DFT results

[HSE06-D3(BJ)//r²SCAN+rVV10 with a CCSD(T) cluster correction] hydroxylated α-cristobalite SiO2(101) (4.9 OH/nm², single silanols), etch step (*CH2)SiF2(CH3) + HF(g) + NH3(g) → *CH3 + NH3(g) + SiF3(CH3)(g) (HF breaking the last Si-C back bond, with NH3 as the proton's relay), supercell cross-section 1.63 nm² (remark: r2SCAN+rVV10 missed its lab check on barriers; a higher saddle may lie on the way; the saddle covers only a later part of the step): ΔETS vs. isolated reactants = 0.29 eV